Calculations on polar orthorhombic (Pca21) HfO2 with N on 3.12% of the anion sites and compensating vacancies on 1.56% of the O sites (stress-free, Hf32O61N2 cell, uniform polarization reversal through the tetragonal structure) with DFT-PBEsol (remark: not checked against measurements) yield an activation barrier for ferroelectric switching of 66.8 meV per formula unit, an energy of the polarization-reversed state with respect to the starting state, for a fixed dopant arrangement of 13.5 meV per formula unit and a half of the polarisation reversal 2P_s along the c-axis of 50.5 μC/cm².

With binary-encounter-Bethe (BEB) theory on Hartree-Fock orbitals with an ωB97M-V threshold, we obtain for gaseous Hf(NEt2)2 (name: bis(diethylamido)hafnium) (remark: not checked against measurements; Hartree-Fock's electronic state may differ from DFT's) a total ionization cross section at an incident electron energy of 50 eV of 29.9 Å², a total ionization cross section at an incident electron energy of 70 eV of 31.3 Å², a total ionization cross section at an incident electron energy of 100 eV of 30.2 Å², a total ionization cross section at an incident electron energy of 200 eV of 23.7 Å², a total ionization cross section at an incident electron energy of 500 eV of 13.8 Å² and a total ionization cross section at an incident electron energy of 1000 eV of 8.36 Å².